Simulation summary

Formula  Case  Theory  Si-H distance (bond that the reaction breaks) [Å]  Si-H Mayer bond order (bond that the reaction breaks)  Nb-Si distance (bond that the reaction forms) [Å]  Nb-Si Mayer bond order (bond that the reaction forms)  Nb-H distance (bond that the reaction forms) [Å]  Nb-H Mayer bond order (bond that the reaction forms)
intermediate of the gas-phase oxidative addition NbHCp2 + SiH4 → NbH2(SiH3)Cp2  spin triplet, original bonds retained alongside the new ones  ωB97X-D3(BJ)  1.73  0.43  2.65  0.53  1.80  0.53